AM05 gives NiAs-type AuSn (ε_biax = +1% in the (0001) plane) a density of states within about 0.2 eV of the Fermi level of 0.334 states/eV per atom, a mean Fermi velocity of 11.64 10⁵ m/s, an energy relative to the unstrained cell of 2.139 meV/atom and a mean in-plane stress, positive in tension of 1.511 GPa. SG4 gives Mg2TiCd in P4/mmm a density of states within about 0.2 eV of the Fermi level of 0.960 states/eV per atom, a mean Fermi velocity of 3.059 10⁵ m/s, a shear modulus (Hill average) of 28.25 GPa, a Young's modulus (Hill average) of 74.22 GPa, an elastic constant C11 of 80.04 GPa and an elastic constant C12 of 71.57 GPa. WC predicts that UAl2 (uranium dialuminide) in Fd-3m has a density of states within about 0.2 eV of the Fermi level of 1.732 states/eV per atom, a spin polarisation near the Fermi level of 32.09 % and a largest spin moment on one atom of 1.893 μB. DFT-r2SCAN gives CoN (cobalt mononitride) in F-43m (ε_biax = +1% in the (110) plane) a density of states within about 0.2 eV of the Fermi level of 0.722 states/eV per atom, a mean Fermi velocity of 4.961 10⁵ m/s, an energy relative to the unstrained cell of 1.524 meV/atom and a mean in-plane stress, positive in tension of 2.809 GPa. r²SCAN+SOC gives Hf4Zr2FeAs2 in Amm2 (-1% uniaxial strain along [010]) a density of states within about 0.2 eV of the Fermi level of 0.800 states/eV per atom. DFT-r2SCAN gives Cu4FeAl5 in P4/mmm a density of states within about 0.2 eV of the Fermi level of 0.202 states/eV per atom. WC gives MgRuCuZn in Pmmm (ε_biax = +1.2% in the (001) plane) a density of states within about 0.2 eV of the Fermi level of 0.447 states/eV per atom, a mean Fermi velocity of 4.202 10⁵ m/s, an energy relative to the unstrained cell of 2.913 meV/atom and a mean in-plane stress, positive in tension of 2.834 GPa. DFT-r2SCAN predicts that Ba2AuAg3Sn4 in P-4m2 has a density of states within about 0.2 eV of the Fermi level of 0.486 states/eV per atom. DFT (LDA) predicts that Co2S in Cmcm (shear strain of +1.5% between the [001] and [100] directions) has a density of states within about 0.2 eV of the Fermi level of 0.971 states/eV per atom. DFT-HSE06 predicts that Sc3PtCu2 in P4/mmm has a density of states within about 0.2 eV of the Fermi level of 0.497 states/eV per atom. HSE03 predicts that LaZnAl2Sn in I4mm has a density of states within about 0.2 eV of the Fermi level of 0.457 states/eV per atom. DFT-PBEsol predicts that TiCuB in P-3m1 has a density of states within about 0.2 eV of the Fermi level of 0.473 states/eV per atom.